Q: What does GGA-PBE give for the MoCrCN (11-20) surface (P3m1) (film thickness 5.6 Å) (remark: doubtful)?
A: The electronic density of states near the Fermi level (within about 0.2 eV) is 0.693 states/eV per atom.

Q: What does PBEsol+D3(BJ) give for the (11-20) surface of B2AsSb (P3m1) (7.1 Å film)?
A: The calculated minimum direct band gap is 1.126 eV.

Task: estimate the GGA-PBE result for Nb5TaN6 (P-62m).
Answer: formation enthalpy -1.14 eV atom⁻¹

Q: What does GGA-PBE give for the CdPb3Te4 (100) surface (C2/m) (film thickness 21.9 Å)?
A: The electron affinity χ is 3.54 eV.

Task: estimate the LDA result for Sn substituting for Ga in GaAl3As3Bi (R3m) (1 in 4) (remark: doubtful: it includes the strain energy of another functional's geometry).
Answer: ΔE_sub 1.16 eV

Q: What does r²SCAN give for a neutral missing Ta atom in TaAlCSi (R3m) (calculated in a cell of 28 atoms)?
A: The mean outward NN displacement Δr around the defect is 0.043 angstrom and the maximum displacement of a host atom from its unrelaxed position is 0.571 angstrom.

Task: estimate the PBE0@PBE result for a two-dimensional structure of MoSeTe (remark: doubtful).
Answer: electron affinity χ 3.45 eV

Task: estimate the GGA-PBE result for the ordered AlP0.5As0.5 (11-20) surface (R3m) (film thickness 4.0 Å).
Answer: average nearest-neighbour interatomic distance 2.342 angstrom, film thickness t from the outermost nuclear positions 2.578 angstrom and shortest nearest-neighbor distance 2.306 angstrom

Task: estimate the LDA result for the TlAgSe (010) surface (Pnma) (film thickness 6.9 Å).
Answer: electron affinity χ 4.18 eV

Q: What does GGA-PBE give for the MoTaCN (11-20) surface (P3m1) (film thickness 5.9 Å)?
A: The average nearest-neighbour interatomic distance is 2.073 angstrom, the film thickness t from the outermost nuclear positions is 4.189 angstrom and the shortest nearest-neighbor distance is 2.024 angstrom.

Q: What does GGA-PBEsol give for the tetragonal rutile VO2 (100) surface (film thickness 4.6 Å) (remark: doubtful)?
A: The electron work function is 5.34 eV.
Measurements on VO2 (P21/c) find a work function of 4.81 eV.

Task: estimate the WC result for the B2 CsBr (110) surface (film thickness 12.0 Å).
Answer: calculated minimum direct band gap 4.066 eV
Experimentally, bulk CsBr (CsCl type, Pm-3m) has a band gap of 7.3 eV (mostly low-temperature values).

Q: What does PET-OMat-S (machine-learned potential) give for a neutral Pd-on-Pt antisite defect in L11 PdPt (R-3m) (32-atom supercell, Pd-rich conditions)?
A: The defect formation energy is -0.05 eV.

Q: What does GGA-PBEsol give for Ge incorporated on the Ga sublattice (site 4 of 6) in ordered GaP0.5As0.5 (P3m1) (site fraction 1/18) (remark: doubtful)?
A: The net spin magnetization integrated over the cell is 0.375 Bohr magnetons and the maximum local spin moment is 0.056 Bohr magnetons.

Task: estimate the GGA-PBEsol result for the (010) surface of Ag2CuSn (P21/m) (4.5 Å film).
Answer: average nearest-neighbour interatomic distance 2.703 angstrom, film thickness t from the outermost nuclear positions 2.507 angstrom and shortest nearest-neighbor distance 2.615 angstrom

Q: What does PET-OMAD-S (machine-learned potential) give for Nb incorporated on the Zr sublattice in ordered Zr0.5Ti0.5Si2 (F222) (site fraction 1/6)?
A: The ΔE_sub is -0.26 eV.